Calculated properties

| Formula | System | Method | Remark | Initial-state contribution to the O 1s binding energy shift from the average over O atoms in the defect-free film [eV] | Initial-state contribution to the O 1s binding energy shift, referenced to the same atom with no defect present [eV] |
|---|---|---|---|---|---|
| low-density a-InGaZnO4 (ρ = 5.53 g/cm³) | O atom (bonded to 2 Ga and 1 Zn; 3.72 Å from the defect) at an O vacancy holding two H (charge +2; as one H on metal and a hydroxyl; the missing O was bonded to 2 In and 1 Zn; nearest metals In at 2.1 Å, In at 2.1 Å, Zn at 2.6 Å, Zn at 3.6 Å and Zn at 3.6 Å) | r2SCAN | not checked against measurements; a learned potential made the glass; without the cell's charged background, about 0.2 eV higher per unit of positive charge; with the core hole its sign may differ | 0.54 | 0.20 |